Calculated properties

According to rev-vdW-DF2, In1 Pb1 Se1 (space group R-3m, no. 166) has an enthalpy of formation of -0.11 eV per atom.
According to PW91, Ag1 In1 S1 Te1 (space group C2, no. 5) (chemically ordered, C2) (remark: doubtful: it includes the strain energy of another functional's geometry) has an enthalpy of formation of -0.33 eV per atom.